Simulation summary

Calculations on γ-Nb₄N₃ in I4/mmm, tetragonal with DFT (r2SCAN) yield a g(EF) of 0.35 per eV per atom.
With DFT (r2SCAN), we obtain for Sc3Cu3Zn8 in Immm a g(EF) of 0.58 per eV per atom.
With DFT (r2SCAN), we obtain for Sc₂NiPt₂ in Immm, orthorhombic a g(EF) of 0.91 per eV per atom.
Calculations on Sc₂HfRh₅Si₂ in P4/mbm, tetragonal with DFT (r2SCAN) yield a g(EF) of 0.36 per eV per atom.
With DFT (r2SCAN), we obtain for Sr₂Cu₃Ge₅ in Ibam, orthorhombic a g(EF) of 0.27 per eV per atom.
With DFT (r2SCAN), we obtain for CaIrGe in Pnma, orthorhombic a g(EF) of 0.47 per eV per atom.
With DFT (r2SCAN), we obtain for ScPd₉Bi₂ in P4/mmm, tetragonal a g(EF) of 0.36 per eV per atom.
With DFT (r2SCAN), we obtain for Zr₂AuZn₂ in P4/mbm, tetragonal a g(EF) of 0.56 per eV per atom.
Calculations on Sc₄IrPd₃ in P4/mmm, tetragonal with DFT (r2SCAN) yield a g(EF) of 0.56 per eV per atom.
With r²SCAN+rVV10, we obtain for BaAu₆Bi₂ in Immm, orthorhombic a g(EF) of 0.37 per eV per atom.
With DFT (r2SCAN), we obtain for Ca₂Pd₃PtAl₄ in P4̄m2, tetragonal a g(EF) of 0.47 per eV per atom.
With DFT (r2SCAN), we obtain for Y₃NiGa₁₀ in Pmmm, orthorhombic a g(EF) of 0.22 per eV per atom.